An In atom (neighbours O at 2.11, 2.14, 2.16, 2.23, 2.24 and 2.42 Å; nearest metal In at 3.13 Å; 4.88 Å from the defect) at an O vacancy (charge +1; the missing O was bonded to 2 In and 1 Ga; nearest metals In at 2.0 Å, Ga at 2.0 Å, In at 2.1 Å, Ga at 3.3 Å and Zn at 3.5 Å) in melt-quenched amorphous InGaZnO₄ (quench rate 3 K/ps) was studied in LAK on r2SCAN geometries (remark: not checked against measurements; a learned potential made the glass; it may ionize in a larger cell; the isotropic part lacks core polarization; this form is never the stable one in HSE06), where its isotropic hyperfine interaction with the indium-115 nucleus equals 53.5 MHz, its A_min(¹¹⁵In) (hyperfine principal value of smallest magnitude) equals 53.1 MHz, its principal value of A(¹¹⁵In) with the second-largest magnitude equals 53.3 MHz and its ¹¹⁵In HFCC (largest-magnitude principal component) equals 54.2 MHz.